Simulation summary

PH$_{3}$ on Ge(111) whose top Ge atoms each carry one Cl, coverage 0.80 per nm², intact by r2SCAN+rVV10 → shortest nonbonded distance from P of the adsorbed species to Cl of the substrate surface 3.50 angstrom, maximum change in P–H bond length upon adsorption 0.001 angstrom